Calculated properties

[RPBE ΔSCF on r2SCAN+rVV10 geometries] TaN(100) (cubic, clean, distorted), surface Ta atom (bonded to 5 N, and to O of the adsorbate; 0.7 Å below the adsorbate-free surface's top heavy atom; one of 2 alike) beside intact adsorbed acetylacetone (enol), coverage 0.65 × 10¹⁴ cm⁻² (remark: its lab check passed, but had no case like this; the thin slab distorts; the surface is metastable, as it has a lower form; the slab is probably too thin, so it may be 0.4 eV off; its calibration, in a metal, may not carry over; at best metastable, as a reacted form is lower): Ta 4f7/2 XPS peak position on a Fermi-referenced binding-energy scale calibrated with one measured line = 23.97 eV
[PBEsol ΔSCF on r2SCAN+rVV10 geometries] clean Ta(110) surface, surface Ta atom (bonded to H and 10 Ta; level with the adsorbate-free surface's top heavy atom; one of 2 alike) beside reacted EtOH (split into C2H5O (on Ta) and H (on Ta)), coverage 0.81 × 10¹⁴ cm⁻² (remark: other products may be lower): Ta 4f7/2 XPS peak position on a Fermi-referenced binding-energy scale calibrated with one measured line = 22.00 eV, XPS chemical shift of Ta 4f7/2 from the substrate component = 0.44 eV